First-principles data

Calculations on GaAl₂Te₃ [C2/m, No. 12] with hybrid DFT (HSE06) yield a calculated VBM–CBM gap of 2.17 eV.